Crystal  Space group  System  Method  Result
InZr$_2$C  R-3m, no. 166  -  GGA-PBEsol  ΔH$_f$ -0.77 eV atom⁻¹
NaAgAl2S4  I-4  +2% biaxial strain in the (001) plane  CHGNet 0.3.0 (machine-learned potential)  strain energy 1.590 meV atom⁻¹; direction-averaged in-plane stress σ$_{ip}$ (positive for tension) 0.596 GPa
MoTiGe$_4$  C2/m, no. 12  using the VMoGe$_4$ cell parameters  r²SCAN+SOC  mean density of states in a window of roughly ±0.2 eV centred on E$_F$ 0.327 states/eV per atom
ScYGe$_2$  Pm, no. 6  -  GGA-PBEsol  atomic volume 20.4 Å³/atom